Calculated properties

Compound; Symmetry; System; Functional; Remark; Calculated minimum direct energy gap [eV]
GaB2As3; P3m1; on the lattice of GaB2P3; HSE12; doubtful; 1.824